DFT results

The recoil ejection of HfCl from the surface of a-HfO2 with OH at 6.7 per nm², then chlorine-substituted (Cl for OH, 6.7 per nm²) (collective outward surface-normal recoil of 15.38 eV on HfCl with its co-shared ligands, 3 Hf-O, 3 Hf-Cl and 1 Cl-Hf substrate bonds, Hf 3.66 Å below the highest atom, 1.19 nm² cell, 0 K, one trajectory, ejecta = kicked atoms and ligands that came along, less those that separated) was studied in r2SCAN molecular dynamics (remark: may be off, as the trajectory didn't conserve energy well; a learned potential made the glass), where its surface-normal kinetic energy of the escaping fragment at 15.21 fs equals 12.92 eV, its surface-normal kinetic energy of the escaping fragment at 31.55 fs equals 9.12 eV, its surface-normal kinetic energy of the escaping fragment at 48.88 fs equals 6.23 eV, its surface-normal kinetic energy of the escaping fragment at 71.79 fs equals 4.09 eV, its surface-normal kinetic energy of the escaping fragment at 101.95 fs equals 2.71 eV and its surface-normal kinetic energy of the escaping fragment at 137.74 fs equals 1.86 eV.